At the r2SCAN level, the Co₁₂NdB₆(112̄0) surface (#166) (top layer NdCo₂B₂, then 3 Co) shows a work function of 3.8 eV.